With DFT (PBEsol), we obtain for the neutral point defect $\mathrm{N_{i}}$ in Ti$_2$LaBaO$_6$ (P4/mmm) (cell size N$_{atoms}$ = 30) a density of states within about 0.4 eV of the Fermi energy of 0.234 states/eV per atom.
With DFT-LDA, we obtain for a neutral Cu interstitial in Y3NiCu2Al3 (P31m) (27-atom cell) a density of states within about 0.4 eV of the Fermi energy of 0.645 states/eV per atom.
With DFT (r2SCAN), we obtain for PdNF (P$\bar{1}$) (remark: doubtful: it relaxed to a cell whose proportions differ from the given one's by over 8%) a density of states within about 0.4 eV of the Fermi energy of 0.225 states/eV per atom.
With DFT (r2SCAN), we obtain for TaCu2Zn3 (P4/mmm) a lattice constant a of 2.847 Å, a c of 10.01 Å, a ρ of 10.32 g/cm^3, a mean NN distance of 2.569 Å and a smallest interatomic separation of 2.520 Å.
Calculations on ordered CdSe$_{0.75}$Te$_{0.25}$ (Cm) with DFT (r2SCAN) yield a m$_h$* (harmonic average over directions) of 0.260 mₑ.
With DFT (r2SCAN), we obtain for a (110)-oriented surface of PdRuZr$_2$ (P4/mmm) (thickness t = 4.6 Å) a work function Φ of 3.73 eV.
With EV93, we obtain for a 2D sheet of Zr$_2$Hf$_3$S$_4$Se$_6$ (Cm) (2 layers thick) a calculated E$_g$ of 0.83 eV.
With vdW-DF3-opt1, we obtain for a (100) thin film of Zn$_9$Hf$_2$Sc (roughly 8 angstroms thick, using the ordered phase's crystallographic axes, outermost zinc atoms replaced by mercury) a calculated E$_g$ of 0.00 eV.